{"compound": "Ba4Sn3O10", "space_group": "I4/mmm", "system": "interstitial Sn", "method": "r2SCAN with HSE06 band edges", "remark": "further charges may be stable", "(4+/2+) charge transition level above the VBM [eV]": 1.87, "(4+/2+) charge transition level below the CBM [eV]": 1.26, "(2+/+) charge transition level above the VBM [eV]": 3.06, "(2+/+) charge transition level below the CBM [eV]": 0.06, "(+/0) charge transition level above the VBM [eV]": 3.11, "(+/0) charge transition level below the CBM [eV]": 0.01}